Computed values

## oxygen adsorbed on +2%-strained Pt(111) after dosing 1000 L O2 at 250 K
kinetic Monte Carlo on r2SCAN (VASP) results
O_ads coverage: 0.24 ML

## monolayer Ru/Pt(111) surface with oxygen adsorbed from 260 L of O2 at 200 K
kinetic Monte Carlo on r2SCAN (VASP) results
O_ads coverage: 0.89 ML

## oxygen adsorbed on -2%-strained Rh(111) after dosing 10 L O2 at 450 K
kinetic Monte Carlo on r2SCAN (our DFT code) results
O_ads coverage: 0.24 ML

## oxygen on Ni(111), after 3 L of O2 at 350 K
kinetic Monte Carlo on r2SCAN (VASP) results
O_ads coverage: 0.09 ML